Calculated properties

bare monoclinic ZrO2(-111), top Zr atom (originally bonded to 6 O) carrying 2 hfac (the surface has 2 H on its O atoms), 1.33 nm² cell / r²SCAN+rVV10 (remark: a state may be metastable) / Bader charge of the Zr atom: 2.71 e / total Bader charge of the ligands: -1.62 e / outward displacement of the Zr atom: 0.01 Å / length of the Zr atom's shortest bond to the surface: 2.06 Å / number of the Zr atom's remaining bonds to the surface: 5